HSE06 + transition-state theory with a kT/h prefactor predicts that an O vacancy near the interface of amorphous Al2O3 on cubic bixbyite In2O3(001) (1.9 Å into the amorphous Al2O3 from interface 1, total charge +2, reaction: H in the O vacancy + H on a nearby anion → the vacancy + H2) (remark: one path at one site in one model; not checked against measurements) has a log10(kf/s⁻¹) with zero-point energy correction at 125 °C of -5.8, a log10(kf/s⁻¹) with zero-point energy correction at 400 °C of 2.1, a log10 k_−1 (k_−1 in s⁻¹, reverse step, ZPE-corrected) at 125 °C of 5.7 and a log10 k_−1 (k_−1 in s⁻¹, reverse step, ZPE-corrected) at 400 °C of 8.9.

LDA on r²SCAN+rVV10 geometries gives a slab model of the monoclinic ZrO2 (011) surface (P21/c, free-standing, 10 cation layers) (bare) (remark: not checked against measurements) a specific surface energy (mean of both faces) of 1.69 J/m2, a relative energy ΔE referenced to monoclinic P21/c bulk of 400.5 meV per cation and an abs(E_vac(top face) − E_vac(bottom face)) of 0.00 eV.

a mean-field microkinetic model on optB88-vdW//rev-vdW-DF2 (worse than guessing on published processes) predicts that thermal ALD of Ru on Ru(0001) from Ru(Me-amd)2(CO)2, then O3 (doses: 10 Pa for 2 s then 100 Pa for 10 s, with 5 s purges, Me-amd: N,N'-dimethylacetamidinate) (remark: this model missed its lab check; the model has no sink for the precursor's carbon, so any that stays limits growth; no growth of Ru, with solid RuO2 favoured; that may be false, as this functional puts deposition too far uphill) has a net growth per cycle of ruthenium at a deposition temperature of 100 °C of 0.00 atoms/nm².

r²SCAN+rVV10 predicts that the reaction Ti-O + H2O → Ti-OH + H-O of one molecule with one Ti-O bond in SrTiO3 (amorphous) (at one 1.87 Å bond picked as typical, with the attacked Ti bonded to 4 O, and the leaving O to 2 Ti and 2 Sr at angles of 89°, 91° and 136° to the bond, at the transition state) (remark: a learned potential made the glass; other bonds change too; leaves out any barrier to the bond's final parting; a higher saddle may lie on the way) has an interatomic distance from the attacked Ti center to the leaving-group O of 2.04 Å, a Ti–O distance (attacked atom to the molecule's O) of 2.41 Å, a separation of the migrating hydrogen from the molecule-derived oxygen of 1.28 Å and an O···H distance (leaving atom to transferred atom) of 1.12 Å.